germanium, complex of an indium substitutional and an indium substitutional, at the measured lattice, charge 0, atom: Ge with 3 Ge at 2.43 to 2.46 Å and 1 In at 2.54 Å, 2.5 Å from the defect
functional: HSE06 ΔSCF on r2SCAN geometries
remark: such values missed their lab check; one k-point can split like atoms by about 0.3 eV
E$_B$(Ge 2p) − E$_B$(Ge 2p, perfect crystal): -0.34 eV